First-principles data

According to GGA-PBEsol, H2CdGeO4 (Pm) (-3% biaxial strain in the (001) plane) has a longest H–neighbour distance in the first coordination sphere of 1.111 Å and an ε$_{⊥}$ (normal to the (001) plane) of 2.413 %. At the PBE+D3(BJ) level, NaBH$_{8}$O$_{7}$ (P$\bar{1}$) shows a longest H–neighbour distance in the first coordination sphere of 1.003 Å. At the GGA-PBEsol level, NaOH (sodium hydroxide) (Pbcm) (+1.5% biaxial strain in the (010) plane) shows a longest H–neighbour distance in the first coordination sphere of 0.989 Å. At the PBE+D3(BJ) level, CoSnH3 (Cmcm) (+1.5% uniaxial strain along [001]) shows a longest H–neighbour distance in the first coordination sphere of 1.618 Å and a strain averaged over the two transverse directions of -0.221 %.